Computed values

Within PBEsol ΔSCF on r²SCAN+rVV10 geometries, a surface Hf atom (bonded to 4 O, and to 2 O of the adsorbate; 0.8 Å below the adsorbate-free surface's top heavy atom) beside intact adsorbed CoCp(CO)2 on clean (001) face of HfO2 in the monoclinic phase (0.95 nm⁻² coverage) (remark: its lab check passed, but had no case like this; the surface is metastable, as it has a lower form; its calibration, in a metal, may not carry over; a bond of the surface opens; less sure, as electrons probably drifted into a level that the hole pulls down; less sure for a transition metal in a compound) is found to have a core-level Hf 4f7/2 binding energy (from the vacuum level of the adsorbate-free surface, calibrated to one measured line) of 21.69 eV.